Calculated properties

Compound; Space group; Functional; Bulk elastic modulus [GPa]
Nb2Se; P4/nmm; rev-vdW-DF2; 80